initially clean Mo(100) with 5.1 S atoms added per nm², recoil ejection of S from the surface, outermost S atom with 5 S-Mo bonds to the surface, recoil along the outward surface normal, 0.79 nm² cell, 0 K by DFT (r2SCAN) -> mean length of its S-Mo bonds to the surface (before the kick) 2.49 Å, Bader charge of the kicked S (before the kick) -0.97 e, mean Bader charge of the Mo bonded to it (before the kick) 0.28 e